Crystal & System & Theory & Remark & Result \\
\hline
amorphous In-Ga mixed oxide with a molar In-to-Ga ratio of 1:5 & O atom (bonded to 1 In and 2 Ga; 3.08 Å from the defect) at an O vacancy (charge 0; the missing O was bonded to 4 Ga; nearest metals Ga at 1.3 Å, Ga at 1.6 Å, Ga at 2.3 Å, Ga at 2.3 Å and Ga at 3.4 Å) & r2SCAN meta-GGA & such values missed their lab check; a learned potential made the glass & quadrupole coupling C_Q of ¹⁷O 2.61 MHz; field-gradient asymmetry η 0.53 \\
amorphous InGaZnO4 (cooled at 270 K/ps) & O atom (bonded to 3 Zn; to 1 In and 3 Zn without the defect; 2.92 Å from the defect) at an O vacancy holding one H (charge -1; as H on metal; the missing O was bonded to 1 In and 3 Zn; nearest metals In at 1.6 Å, In at 1.8 Å, Zn at 2.0 Å, Zn at 3.6 Å and In at 3.9 Å) & HSE06 on r²SCAN geometries & such values missed their lab check; a learned potential made the glass; metals trap two of the electrons, and in HSE06 such forms are almost never as stable as charge +1; includes a lasting rearrangement of the glass & quadrupole coupling C_Q of ¹⁷O 4.94 MHz \\
amorphous 2:1:3 indium-gallium-zinc oxide & O atom (bonded to 1 In and 3 Zn; 2.68 Å from the defect) at interstitial H (charge -1; as a hydroxyl; nearest metals Zn at 2.4 Å, Zn at 2.6 Å, In at 2.7 Å, In at 2.7 Å and Zn at 2.8 Å) & r2SCAN meta-GGA & such values missed their lab check; a learned potential made the glass; it may ionize in a larger cell; metals trap two of the electrons, and in HSE06 such forms are almost never as stable as charge +1; includes a lasting rearrangement of the glass & quadrupole coupling C_Q of ¹⁷O 3.17 MHz; field-gradient asymmetry η 0.73 \\
amorphous 2:1:1 indium-gallium-zinc oxide & O atom (bonded to 2 In and 1 Zn; 3.95 Å from the defect) at an O vacancy holding one H (charge -1; as H on metal; the missing O was bonded to 1 In, 1 Ga and 1 Zn; nearest metals In at 2.2 Å, In at 2.6 Å, Ga at 3.3 Å, Zn at 3.6 Å and Ga at 3.8 Å) & LAK on r²SCAN geometries & such values missed their lab check; a learned potential made the glass; it may ionize in a larger cell; metals trap two of the electrons, and in HSE06 such forms are almost never as stable as charge +1; includes a lasting rearrangement of the glass & quadrupole coupling C_Q of ¹⁷O 4.69 MHz \\
amorphous Ga-Zn mixed oxide with a molar Ga-to-Zn ratio of 2:1 & O atom (bonded to 2 Ga and 1 Zn at 1.80 to 1.93 Å), defect-free, quenched sample 2 & HSE06 on r²SCAN geometries & such values missed their lab check; a learned potential made the glass & quadrupole coupling C_Q of ¹⁷O 5.61 MHz \\
amorphous In-Ga oxide (In:Ga = 1:1) & O atom (bonded to 1 In and 2 Ga at 1.86 to 2.10 Å), defect-free, quenched sample 3 & r²SCAN with semicore states & such values missed their lab check; a learned potential made the glass & quadrupole coupling C_Q of ¹⁷O 4.64 MHz \\
amorphous In-Ga-Zn oxide (In:Ga:Zn = 1:1:2) & O atom (bonded to 2 Ga and 1 Zn at 1.82 to 2.01 Å), defect-free, quenched sample 6 & LAK on r²SCAN geometries & such values missed their lab check; a learned potential made the glass & quadrupole coupling C_Q of ¹⁷O 4.68 MHz \\
amorphous In-Ga-Zn oxide (In:Ga:Zn = 1:2:1) & O atom (bonded to 1 In, 1 Ga and 1 Zn; 2.49 Å from the defect) at an O vacancy (charge +2; the missing O was bonded to 1 In and 2 Ga; nearest metals Ga at 2.1 Å, In at 2.4 Å, Ga at 2.5 Å, Ga at 3.2 Å and Ga at 3.4 Å) & r2SCAN meta-GGA & such values missed their lab check; a learned potential made the glass & quadrupole coupling C_Q of ¹⁷O 4.46 MHz; field-gradient asymmetry η 0.43 \\
amorphous In-Zn mixed oxide with a molar In-to-Zn ratio of 1:5 & O atom (bonded to 1 In and 3 Zn at 1.96 to 2.13 Å) (the lower in coupling of 2 such), defect-free, quenched sample 2 & LAK on r²SCAN geometries & such values missed their lab check; a learned potential made the glass & quadrupole coupling C_Q of ¹⁷O -2.46 MHz \\
amorphous 4:2:3 indium-gallium-zinc oxide & O atom (bonded to 1 In and 2 Zn; 3.31 Å from the defect) at an O vacancy holding one H (charge -1; as H on metal; the missing O was bonded to 2 In and 2 Zn; nearest metals Zn at 1.8 Å, Zn at 1.9 Å, In at 2.1 Å, In at 2.5 Å and Zn at 3.6 Å) & r2SCAN meta-GGA & such values missed their lab check; a learned potential made the glass; it may ionize in a larger cell; metals trap two of the electrons, and in HSE06 such forms are almost never as stable as charge +1 & quadrupole coupling C_Q of ¹⁷O 5.46 MHz; field-gradient asymmetry η 0.20 \\
amorphous Ga-Zn mixed oxide with a molar Ga-to-Zn ratio of 1:1 & O atom (bonded to 3 Ga; 2.78 Å from the defect) at interstitial H (charge -1; as a hydroxyl; nearest metals Ga at 2.4 Å, Ga at 2.5 Å, Zn at 2.5 Å, Ga at 2.7 Å and Ga at 2.9 Å) & HSE06 on r²SCAN geometries & such values missed their lab check; a learned potential made the glass; metals trap two of the electrons, and in HSE06 such forms are almost never as stable as charge +1; includes a lasting rearrangement of the glass & quadrupole coupling C_Q of ¹⁷O 5.55 MHz \\
amorphous 1:3:2 indium-gallium-zinc oxide & O atom (bonded to 1 Ga and 2 Zn; 2.69 Å from the defect) at interstitial H (charge -1; as a hydroxyl; nearest metals Ga at 2.3 Å, Zn at 2.5 Å, Ga at 2.8 Å, Zn at 2.8 Å and Ga at 2.9 Å) & HSE06 on r²SCAN geometries & such values missed their lab check; a learned potential made the glass; metals trap two of the electrons, and in HSE06 such forms are almost never as stable as charge +1 & quadrupole coupling C_Q of ¹⁷O 5.98 MHz \\
amorphous 2:2:1 indium-gallium-zinc oxide & O atom (bonded to 2 In and 1 Ga; 3.84 Å from the defect) at interstitial H (charge -1; as a hydroxyl; nearest metals Ga at 2.7 Å, Zn at 2.7 Å, In at 2.9 Å, In at 2.9 Å and In at 3.1 Å) & r2SCAN meta-GGA & such values missed their lab check; a learned potential made the glass; metals trap two of the electrons, and in HSE06 such forms are almost never as stable as charge +1 & quadrupole coupling C_Q of ¹⁷O 5.08 MHz; field-gradient asymmetry η 0.53 \\
Ga2O3 in the amorphous phase & O atom (bonded to 3 Ga; 2.95 Å from the defect) at interstitial H (charge -1; as H on metal; nearest metals Ga at 1.5 Å, Ga at 3.0 Å, Ga at 3.1 Å, Ga at 3.1 Å and Ga at 3.2 Å) & LAK on r²SCAN geometries & such values missed their lab check; a learned potential made the glass; usually not the lowest form at this charge & quadrupole coupling C_Q of ¹⁷O 4.41 MHz \\
amorphous 2:1:2 indium-gallium-zinc oxide & O atom (bonded to 1 In, 1 Ga and 2 Zn; 3.64 Å from the defect) at interstitial H (charge +1; as a hydroxyl; nearest metals Ga at 2.3 Å, Zn at 2.4 Å, Ga at 2.5 Å, Ga at 2.9 Å and In at 3.3 Å) & HSE06 on r²SCAN geometries & such values missed their lab check; a learned potential made the glass; includes a lasting rearrangement of the glass & quadrupole coupling C_Q of ¹⁷O -1.65 MHz \\
amorphous In-Ga mixed oxide with a molar In-to-Ga ratio of 3:1 & O atom (bonded to 2 In and 2 Ga at 1.89 to 2.45 Å), defect-free, quenched sample 1 & HSE06 on r²SCAN geometries & such values missed their lab check; a learned potential made the glass & quadrupole coupling C_Q of ¹⁷O 3.19 MHz \\
amorphous In-Ga-Zn oxide (In:Ga:Zn = 10:1:1) & O atom (bonded to 4 In; 3.53 Å from the defect) at interstitial H (charge +1; as a hydroxyl; nearest metals In at 2.5 Å, In at 2.6 Å, In at 2.8 Å, In at 2.9 Å and In at 2.9 Å) & LAK on r²SCAN geometries & such values missed their lab check; a learned potential made the glass; the structure isn't a minimum in HSE06; includes a lasting rearrangement of the glass; the sign means little, as η is near 1 & quadrupole coupling C_Q of ¹⁷O 2.33 MHz \\
amorphous Ga-Zn mixed oxide with a molar Ga-to-Zn ratio of 5:1 & O atom (bonded to 3 Ga; 3.60 Å from the defect) at interstitial H (charge +1; as a hydroxyl; nearest metals Ga at 2.5 Å, Ga at 2.5 Å, Zn at 2.6 Å, Zn at 2.9 Å and Ga at 3.1 Å) & LAK on r²SCAN geometries & such values missed their lab check; a learned potential made the glass & quadrupole coupling C_Q of ¹⁷O 4.77 MHz \\
amorphous In-Ga-Zn oxide (In:Ga:Zn = 5:1:6) & O atom (bonded to 2 In and 1 Zn; 3.83 Å from the defect) at interstitial H (charge -1; as H on metal; nearest metals Zn at 1.7 Å, In at 2.0 Å, In at 2.6 Å, Zn at 3.0 Å and Ga at 3.1 Å) & r2SCAN meta-GGA & such values missed their lab check; a learned potential made the glass; usually not the lowest form at this charge & quadrupole coupling C_Q of ¹⁷O 5.69 MHz; field-gradient asymmetry η 0.13 \\
amorphous In-Ga-Zn oxide (In:Ga:Zn = 3:1:1) & O atom (bonded to 1 In, 1 Ga and 1 Zn; to 1 In and 2 Ga without the defect; 3.77 Å from the defect) at interstitial H (charge -1; as a hydroxyl; nearest metals Zn at 2.5 Å, Ga at 2.5 Å, Zn at 2.5 Å, In at 2.6 Å and In at 2.8 Å) & HSE06 on r²SCAN geometries & such values missed their lab check; a learned potential made the glass; it may ionize in a larger cell; metals trap two of the electrons, and in HSE06 such forms are almost never as stable as charge +1; includes a lasting rearrangement of the glass; the sign means little, as η is near 1 & quadrupole coupling C_Q of ¹⁷O -4.24 MHz \\
In2O3 in the amorphous phase & O atom (bonded to 4 In; 2.82 Å from the defect) at an O vacancy holding two H (charge 0; as two H on metals; the missing O was bonded to 4 In; nearest metals In at 2.0 Å, In at 2.2 Å, In at 2.3 Å, In at 2.6 Å and In at 3.7 Å) & HSE06 on r²SCAN geometries & such values missed their lab check; a learned potential made the glass & quadrupole coupling C_Q of ¹⁷O 2.04 MHz \\
amorphous In-Zn mixed oxide with a molar In-to-Zn ratio of 5:1 & O atom (neighbours Zn at 2.03 Å (which has 4 O), In at 2.15 Å (5 O), In at 2.28 Å (5 O), In at 2.32 Å (5 O); 2.6 Å from the defect) at an O vacancy (charge +2; the missing O was bonded to 4 In and 1 Zn; nearest metals Zn at 2.2 Å, In at 2.5 Å, In at 2.6 Å, In at 2.7 Å and In at 2.8 Å) & HSE06 on r²SCAN geometries & such values missed their lab check; a learned potential made the glass & quadrupole coupling C_Q of ¹⁷O 1.22 MHz; field-gradient asymmetry η 0.64 \\
amorphous In-Zn mixed oxide with a molar In-to-Zn ratio of 1:3 & O atom (bonded to 4 Zn; 3.48 Å from the defect) at interstitial H (charge +1; as a hydroxyl; nearest metals Zn at 2.4 Å, Zn at 2.4 Å, Zn at 2.5 Å, Zn at 2.9 Å and Zn at 2.9 Å) & LAK on r²SCAN geometries & such values missed their lab check; a learned potential made the glass & quadrupole coupling C_Q of ¹⁷O -1.07 MHz \\
amorphous In-Zn mixed oxide with a molar In-to-Zn ratio of 1:1 & O atom (bonded to 3 In and 1 Zn; to 2 In and 2 Zn without the defect; 3.58 Å from the defect) at an O vacancy holding one H (charge +1; as H on metal; the missing O was bonded to 3 In and 1 Zn; nearest metals In at 2.0 Å, In at 2.3 Å, In at 2.5 Å, Zn at 2.6 Å and Zn at 2.6 Å) & r2SCAN meta-GGA & such values missed their lab check; a learned potential made the glass & quadrupole coupling C_Q of ¹⁷O -1.21 MHz; field-gradient asymmetry η 0.85 \\
amorphous In-Ga-Zn oxide (In:Ga:Zn = 5:1:3) & O atom (bonded to 2 In and 1 Ga; 3.40 Å from the defect) at an O vacancy (charge +2; the missing O was bonded to 2 In and 1 Zn; nearest metals Zn at 2.0 Å, In at 2.4 Å, In at 2.5 Å, In at 3.4 Å and In at 3.5 Å) & LAK on r²SCAN geometries & such values missed their lab check; a learned potential made the glass & quadrupole coupling C_Q of ¹⁷O 4.86 MHz \\
amorphous In-Ga-Zn oxide (In:Ga:Zn = 3:1:2) & O atom (bonded to 1 In and 3 Zn; 3.34 Å from the defect) at interstitial H (charge +1; as a hydroxyl; nearest metals In at 2.6 Å, In at 2.7 Å, In at 2.8 Å, Ga at 2.8 Å and In at 2.9 Å) & HSE06 on r²SCAN geometries & such values missed their lab check; a learned potential made the glass; the sign means little, as η is near 1 & quadrupole coupling C_Q of ¹⁷O 2.07 MHz \\
amorphous 4:1:1 indium-gallium-zinc oxide & O atom (bonded to 2 In, 1 Ga and 1 Zn at 1.89 to 2.28 Å), defect-free, quenched sample 4 & r²SCAN with semicore states & such values missed their lab check; a learned potential made the glass & quadrupole coupling C_Q of ¹⁷O 3.43 MHz \\